According to DFT (r2SCAN), cubic LiCaGdSn (F-43m) has a density of 5.04 g cm⁻³, an energy relative to the most stable decomposition products of 95 meV/atom, a cohesive energy of 3.22 eV per atom and a density of states at the Fermi level of 0.47 per eV per atom.

At the r2SCAN+U+rVV10 level, monoclinic Tl₂V₂HBr₅ (Cm) shows a density of 5.74 g cm⁻³.

At the DFT-PBE level, trigonal Li₅NiN₂ (P-3m1) shows a largest local moment of 0.66 μ_B, a saturation magnetization of 0.13 T, a magnitude of the spin polarization at the Fermi level of 99 % and an energy of the lowest non-ferromagnetic order relative to the ferromagnetic state of 6 meV per magnetic atom.

According to HSE06+D3, CaCu3As2 (R-3m) has a net spin moment of 0.00 μ_B/atom.